DFT results

optPBE-vdW run on BaCu2Al (P63/mmc), (10-10) surface, 3.7 Å film (remark: doubtful) finished: work function Φ = 3.74 eV
MS-PBEl run on InGa4Al3N8 (Pm), C substituting for N (site 3 of 8), 1 in 16 (remark: doubtful: it includes the strain energy of another functional's geometry) finished: substitution energy = 3.58 eV
HSEsol run on Ti2NbSb, slab model of the (110) surface, film thickness ~10 Å, plane indexed on the ordered lattice, Bi replacing the outermost Sb atoms finished: work function Φ = 4.28 eV
HSE06+D3(BJ) run on FeCl3 (P1) finished: computed width of the largest electronic gap close to EF = 3.263 eV, computed energy separation between the highest filled and lowest empty states = 3.263 eV, largest local spin magnetic moment μ_spin = 3.955 μB [measured: FeCl3 (rhombohedral): ordered moment 4.3 μB (for Fe, neutron diffraction)]
r2SCAN run on (0 1 0) PbCd3Se2Te2 surface (No. 38), film 5.0 angstroms in thickness finished: VBM depth below vacuum = 5.32 eV
r2SCAN run on TaWS2Se2, As substituting for Se (next to 1 Ta and 2 W) in a sheet, 1 in 12 finished: a-axis length = 3.331 angstrom, lattice constant b = 5.776 angstrom, vertical height h between the lowest and highest atoms = 3.361 angstrom, average distance from the dopant site to its 3 nearest neighbors = 2.585 angstrom, ΔA_atom/A_atom = -0.323 %
PBEsol+DMFT run on BaCuTeO6 (P312), (11-20) surface, 10.3 Å film finished: largest screened d-shell local moment in the paramagnetic phase = 0.037 μB, largest instantaneous d-electron local moment = 0.896 μB
r2SCAN run on Y2GaSnGe (No. 8) finished: transverse elastic wave velocity in the polycrystal = 2.429 km/s, ΘD (elastic) = 281.3 K